Calculated properties

Within DFT-HSE06, monoclinic ordered In0.8Al0.2As0.6Sb0.4 (Cm) is found to have a mean electron mass of 0.04 electron masses.